Calculated properties

Task: estimate the evGW0@r²SCAN result for tetragonal Si₂Sn (I-4m2) ((001) in-plane biaxial strain of +2%).
Answer: calculated smallest direct gap 0.648 eV

Task: estimate the AM05 result for orthorhombic BaO₃Sr₂ (Immm) (remark: without LO-TO splitting).
Answer: highest zone-center phonon 350 cm⁻¹

Task: estimate the DD-RSH-CAM result for monoclinic Bi₃Cs₃SSe₃Te₂ (Cm).
Answer: calculated band gap 1.67 eV

Q: What does r2SCAN give for ZrTiClF5 (I4mm) (remark: not the ground state)?
A: The density is 2.937 g/cm³, the mean distance to the nearest neighbour is 2.085 Å, the lattice constant a is 5.762 Å, the lattice constant c is 9.180 Å, the mean distance from F to its 2 nearest neighbours is 2.060 Å and the mean distance from Cl to its 2 nearest neighbours is 2.466 Å.

Task: estimate the PBEsol result for orthorhombic CuS₃SnY (Ama2) (remark: without LO-TO splitting).
Answer: highest zone-center phonon 300 cm⁻¹

Q: What does HISS give for rhombohedral AuRhS₂ (R-3m)?
A: The bulk modulus is 122 GPa.

Task: estimate the mBJ result for orthorhombic AlN₇Sc₆ (Immm).
Answer: calculated smallest direct gap 1.375 eV

Task: estimate the PBEsol result for orthorhombic Ba₂O₅RbTa (Immm).
Answer: formation energy -2.75 eV per atom